[r2SCAN+D3(BJ)-ATM] MgAl2O4 in Cmcm, Hg substituting for Al, 1 in 12: total magnetization of the cell = 1 μ_B, largest single-site spin moment (m_max) = 0.240 μ_B
[DFT (r2SCAN)] MgHf2In3 in P4/mmm, Hg substituting for In (next to 4 Hf, 4 In and 4 Mg), 8.33% Hg: average distance from the impurity site to the 12 nearest atoms = 3.116 Å, ΔV/V (per-atom volumes) = -0.558 %
[DFT (r2SCAN)] rhombohedral Ta4Mo in R-3m, #166, (0001) surface, 14.1 Å film: average nearest-neighbor distance = 2.732 Å, film thickness (nucleus to nucleus) = 12.78 Å, minimum atomic pair distance r_min = 2.624 Å
[SOGGA11] hexagonal ZrAuCu in P-6m2, #187, Cd dopant on a Cu site, 1 in 12: electronic DOS in a window of about ±0.4 eV centered on the Fermi energy = 0.607 states/eV per atom
[MACE-MPA-0 (machine-learned potential)] monoclinic NbRh in P2_1/m, #11, (010) surface, 11.4 Å film: γ_surf = 2.05 J m⁻²
[DFT (r2SCAN)] monoclinic WPt4 in C2/m, #12: electronic DOS in a window of about ±0.4 eV centered on the Fermi energy = 0.789 states/eV per atom
[OFR2] trigonal Ti2TaC2N in P-3m1, #164: electronic DOS in a window of about ±0.4 eV centered on the Fermi energy = 0.353 states/eV per atom
[DD-r2SCANH] trigonal BaSrS2O8 in P-3m1, #164, Cl dopant on an O site (1-fold site), 1 in 24 (remark: doubtful): calculated widest gap in the density of states around EF = 5.126 eV